DFT results

tetragonal AgCuTh2P2O2 (#115) by SevenNet-l3i5 (machine-learned potential) => highest Gamma-point phonon wavenumber of the calculated cell 413.3 cm-1
cubic Ni4RhTi (#216) by PBEsol => highest Gamma-point phonon wavenumber of the calculated cell 438.8 cm-1, VRH Poisson's ratio 0.295, aggregate compressional wave velocity VP 6.435 km s⁻¹, transverse wave speed cT in a polycrystalline solid 3.470 km s⁻¹, Debye temperature ΘD from the average sound velocity 508.8 K
BiSbTe2Se2 (Cm), 1 + 1 superlattice by PBEsol => highest Gamma-point phonon wavenumber of the calculated cell 199.2 cm-1
orthorhombic NiNb (#51) by PET-OMat-S (machine-learned potential) => highest Gamma-point phonon wavenumber of the calculated cell 248.4 cm-1
orthorhombic AuAgRb2C4 (#47), 1 + 1 superlattice by PET-OMAD-S (machine-learned potential) => highest Gamma-point phonon wavenumber of the calculated cell 2001 cm-1
orthorhombic ZnCdCa2Se2S2 (#25), 1 + 1 superlattice by PET-MAD-S 1.6+D3(BJ) (machine-learned potential) => highest Gamma-point phonon wavenumber of the calculated cell 291.7 cm-1
CdHgSeS (R3m), 1 + 1 superlattice by PET-OMAD-S (machine-learned potential) => highest Gamma-point phonon wavenumber of the calculated cell 205.8 cm-1
orthorhombic GaRbS2 (#40) by PET-OMat-S (machine-learned potential) => highest Gamma-point phonon wavenumber of the calculated cell 379.8 cm-1
Ba2H2O2BrCl (P3m1), 1 + 1 superlattice by optPBE-vdW => highest Gamma-point phonon wavenumber of the calculated cell 3639 cm-1
Y3ZnN (Pm-3m) by PBEsol => highest Gamma-point phonon wavenumber of the calculated cell 403.0 cm-1, VRH Poisson's ratio 0.215, aggregate compressional wave velocity VP 5.599 km s⁻¹, transverse wave speed cT in a polycrystalline solid 3.373 km s⁻¹, Debye temperature ΘD from the average sound velocity 402.8 K
AlGaTe3 (Imm2), 1 + 1 superlattice by PET-OMat-S (machine-learned potential) => highest Gamma-point phonon wavenumber of the calculated cell 363.5 cm-1
AgAuC2O6 (R-3), 1 + 1 superlattice by SevenNet-l3i5 (machine-learned potential) => highest Gamma-point phonon wavenumber of the calculated cell 1267 cm-1
orthorhombic InPd2Cu2Li (#44), 1 + 1 superlattice by PET-MAD-S 1.6 (machine-learned potential) => highest Gamma-point phonon wavenumber of the calculated cell 323.1 cm-1